First-principles data

formula  symmetry  case  functional  remark  result
SbO(AsO4)  P2_12_12_1  Si replacing As (Si_As), at the defect's most favorable μ limit  r²SCAN with HSE06 band edges  further charges may be stable  E_form at the VBM (q = 0) 1.91 eV; E_form at the VBM (q = -1) 3.44 eV
SrThBr6  Pmma  interstitial H atom (H_i), at the defect's most favorable μ limit  r²SCAN+rVV10 with HSE06 band edges  -  E_form at the VBM (q = +1) -0.32 eV; E_form at the VBM (q = 0) 2.73 eV; E_form at the VBM (q = -1) 4.14 eV
BaAg2O2  I4_1/amd  C replacing O (C_O), equilibrated with the crystal's decomposition phases  r²SCAN with HSE06 band edges  -  E_form at the VBM (q = +3) 6.89 eV; E_form at the VBM (q = +2) 7.63 eV; E_form at the VBM (q = +1) 8.73 eV; E_form at the VBM (q = 0) 10.26 eV; E_form at the VBM (q = -1) 12.53 eV; E_form at the VBM (q = -2) 15.23 eV
MgHgZn2Se4  I-42m  Zn on Hg's site, in the growth that favours it most  r²SCAN+rVV10 with HSE06 band edges  -  E_form at the VBM (q = 0) -0.03 eV
GaAl2N3  Cm  N on Ga's site, site 2a at 0 0 0, in the growth that favours it most  r²SCAN with HSE06 band edges  -  E_form at the VBM (q = +2) 5.70 eV; E_form at the VBM (q = +1) 6.65 eV; E_form at the VBM (q = 0) 8.96 eV; E_form at the VBM (q = -1) 11.73 eV; E_form at the VBM (q = -3) 19.12 eV; E_form at the VBM (q = -4) 24.49 eV
BaLa2ZnO5  I4/mcm  La vacancy (V_La), at the defect's most favorable μ limit  r²SCAN with HSE06 band edges  further charges may be stable  E_form at the VBM (q = +1) 3.61 eV; E_form at the VBM (q = 0) 4.25 eV; E_form at the VBM (q = -2) 5.91 eV; E_form at the VBM (q = -3) 7.04 eV
CdIn4P4Se  R3m  Cd antisite on the In site (Cd_In), 3a (0, 0, 0.59), allowed μ_i giving the lowest defect ΔH_f  r²SCAN+rVV10 with HSE06 band edges  -  E_form at the VBM (q = 0) 0.74 eV; E_form at the VBM (q = -1) 0.80 eV
Bi10Mo3O24  C2  C replacing O (C_O), Wyckoff 4c, x = 0.18, y = 0.14, z = 0.84, in the chemical potential limit that most favors the defect  r²SCAN with HSE06 band edges  further charges may be stable  E_form at the VBM (q = -2) 9.22 eV
CaGa2Se4  Fddd  Mg replacing Ga (Mg_Ga), Wyckoff position 32h (0.08, 0.3, 0.25), at the chemical potential limit most favourable to the defect  r²SCAN with HSE06 band edges  further charges may be stable  E_form at the VBM (q = 0) 1.31 eV; E_form at the VBM (q = -1) 1.78 eV
delafossite AgInO2  R-3m  Ag antisite on the In site (Ag_In), equilibrated with the crystal's decomposition phases  r²SCAN with HSE06 band edges  -  E_form at the VBM (q = +2) 0.70 eV; E_form at the VBM (q = +1) 0.78 eV; E_form at the VBM (q = 0) 1.26 eV; E_form at the VBM (q = -1) 2.60 eV; E_form at the VBM (q = -2) 4.77 eV
LiNbCl6  R-3  interstitial H atom (H_i), at the defect's most favorable μ limit  r²SCAN+rVV10 with HSE06 band edges  further charges may be stable; The perfect crystal gains by a distortion that a defect or a carrier set off in another calculation, so it is probably unstable at 0 K, and these numbers are for the undistorted form  E_form at the VBM (q = +1) -1.50 eV; E_form at the VBM (q = 0) 0.89 eV; E_form at the VBM (q = -1) 4.80 eV
M'-LuTaO4  P2/c  Mg on Lu's site, in the growth that favours it most  r²SCAN with HSE06 band edges  further charges may be stable  E_form at the VBM (q = +1) 2.57 eV; E_form at the VBM (q = 0) 2.28 eV; E_form at the VBM (q = -1) 3.16 eV